| crystal | symmetry | system | theory | remark | highest optical phonon frequency at Γ [1/cm] |
|---|---|---|---|---|---|
| L10 NiFe | P4/mmm | +0.5% biaxial strain in the (001) plane | EAM (force field) | without LO-TO splitting | 297 |